DFT results

gaseous P(OEt)3, name: triethoxyphosphine / r2SCAN-D4//ωB97X-D3(BJ) (remark: not checked against measurements) / vertical ionization potential 8.52 eV / IP_ad 7.51 eV
gaseous Zr(SH)4, name: tetrakis(sulfanyl)zirconium / CCSD(T)//ωB97X-D3(BJ) (remark: not checked against measurements) / vertical ionization potential 9.89 eV / IP_ad 9.17 eV / EA (vertical) 1.01 eV / adiabatic EA 1.60 eV / E(neutral) − E(anion) at the anion's equilibrium geometry 1.88 eV
gaseous TaI4, name: tantalum tetraiodide / B2GP-PLYP-D3(BJ)//ωB97X-D3(BJ) (remark: not checked against measurements) / vertical ionization potential 6.35 eV / IP_ad 6.37 eV / adiabatic EA 2.22 eV
gaseous Ti(OMe)4(OH2), name: aquatetramethoxotitanium / r2SCAN-D4//ωB97X-D3(BJ) (remark: not checked against measurements) / vertical ionization potential 8.60 eV / IP_ad 8.11 eV / adiabatic electron affinity (optimised anion fragmented but still loosely held together) 0.22 eV / anion vertical detachment energy (anion consists of loosely bound fragments) 1.13 eV